First-principles data

Formula, Space group, System, Functional, Adsorption energy of the undissociated NH3 molecule with the r²SCAN meta-GGA [eV]
LiTiVO4, Imma, (110) surface, DFT (r2SCAN), -1.03
Fe3Al3Si2, P1, (10-1) surface plane, DFT (r2SCAN), -1.36
Sc6As5Se, R3m, (01-111) surface plane, DFT (r2SCAN), -1.51
CaCu5-type SrCu5, P6/mmm, (0001) surface, DFT (r2SCAN), -0.62
Zr4TaC5, I4/m, (001) surface plane, DFT (r2SCAN), -0.83
CrB-type YSi, Cmcm, (111) surface, DFT (r2SCAN), -0.99
Ti5Se4, I4/m, (110) surface, DFT (r2SCAN), -0.99
orthorhombic ZnSnN2, Pna21, (120) surface, DFT (r2SCAN), -1.39
La18OTe35, Pm, (001) surface plane, DFT (r2SCAN), -1.11
Ca3Ag3Zn8, Immm, (123) surface plane, DFT (r2SCAN), -0.91
Sc2Nb2N5H, C2, (30-1) surface plane, DFT (r2SCAN), -0.88
Th4Ge3Bi, Cmcm, (010) surface plane, DFT (r2SCAN), -0.86
CaHf4CN4, R-3m, (0001) surface plane, DFT (r2SCAN), -1.01
Nd5CSe4, C2/m, (10-1) surface, DFT (r2SCAN), -0.88
Zr3Ni3Sb4, I-43d, (110) surface plane, DFT (r2SCAN), -1.43
Co2CrGe, Fm-3m, (110) surface plane, DFT (r2SCAN), -1.10
La4Si2TeS, R-3m, (01-18) surface, DFT (r2SCAN), -0.86
Ba4GeSi, P4/mmm, (101) surface, DFT (r2SCAN), -0.57
CaY4GaS4, I4/m, (001) surface plane, DFT (r2SCAN), -0.96
ScBi, P6_3/mmc, (10-10) surface plane, DFT (r2SCAN), -1.22
ThAu2AlSi, P4/nmm, (112) surface, DFT (r2SCAN), -1.24
Sr6PbGeO2, Fm-3m, (110) surface plane, DFT (r2SCAN), -0.68
LuNi4In, F-43m, (100) surface, DFT (r2SCAN), -1.14
Sc4As3Se, I4/mmm, (001) surface plane, DFT (r2SCAN), -0.96